DFT results

SrY2Se2S2 (P2, No. 3), periodic 2/2 multilayer; vdW-DF3-opt2; electron effective mass 0.45 m₀
Li2TaNbFe2Sn2 (P-4m2, No. 115), periodic 1/1 multilayer; r²SCAN; electron effective mass 0.44 m₀
FrCsPtH2 (I4mm, No. 107), periodic 3/3 multilayer; r²SCAN; electron effective mass 0.41 m₀
ZrTiSi2O8 (Pmma, No. 51), periodic 2/2 multilayer; r²SCAN; electron effective mass 3.10 m₀